DFT results

With DFT (r2SCAN), we obtain for ZrScNaO4 (Pmc21) a distance to the next valence band of 0.00 eV.